Simulation summary

PBEsol gives the band of the C-C stretch of CH2 bonded to C and Si (mixed with the rock of CH3 bonded to C; C-C stretch of CH3 bonded to C; the lower in wavenumber of 2 such; one mode per cell) at the reacting site after the step O-H* + Si(nPr)(OMe)3 → O-Si(nPr)(OMe)2* + MeOH on α-cristobalite SiO2(101) with 4.9 single silanols per nm² (1.6 nm² cell) (remark: not checked against measurements; the product may have lower forms; rough, from few k-points) an infrared intensity (per cell, summed over both in-plane directions) of 8.5 km/mol.